Calculated properties

Within HSE, MgCd7O8 (Cm) is found to have an energy of formation of -1.22 eV per atom. Within r²SCAN, orthorhombic K2ZnGeO4 (Pca21, No. 29) is found to have an energy of formation of -1.88 eV per atom. rhombohedral Na3PtIn3O8 (R-3m, No. 166) was studied in r²SCAN, where its energy of formation equals -1.66 eV per atom. BaGa2SiS6 (P1) was studied in HSE, where its energy of formation equals -1.17 eV per atom. cubic LiIrSn2 (Fm-3m, No. 225) was studied in r²SCAN, where its energy of formation equals -0.27 eV per atom. monoclinic CuMo2O7 (P2/c, No. 13) was studied in HSE, where its energy of formation equals -1.64 eV per atom. cubic Sm2Mn2O7 (Fd-3m, No. 227) was studied in r²SCAN, where its energy of formation equals -2.87 eV per atom. Within r²SCAN+rVV10, monoclinic Na2Pb2S3 (C2/m, No. 12) is found to have an energy of formation of -0.89 eV per atom. Within r²SCAN, monoclinic Ti4CO5 (C2/m, No. 12) is found to have an energy of formation of -2.77 eV per atom. Within r²SCAN, YSGG (Y3Sc2Ga3O12) is found to have an energy of formation of -3.26 eV per atom. Ag2HgGeSeS3 (Pc) was studied in r²SCAN+rVV10, where its energy of formation equals -0.27 eV per atom. tetragonal OsBe4Cd3Sn8P16 (I-4, No. 82) was studied in r²SCAN, where its energy of formation equals -0.16 eV per atom. Within r²SCAN+rVV10, tetragonal Mg5Pd3 (I4/mcm, No. 140) is found to have an energy of formation of -0.51 eV per atom. Within r²SCAN, cubic PaTc2Sn (Fm-3m, No. 225) is found to have an energy of formation of -0.24 eV per atom. orthorhombic Zn2GaO2N (Cmc21, No. 36) was studied in r²SCAN, where its energy of formation equals -1.30 eV per atom. tetragonal LiNiIn4 (I4/mcm, No. 140) was studied in r²SCAN+rVV10, where its energy of formation equals -0.19 eV per atom.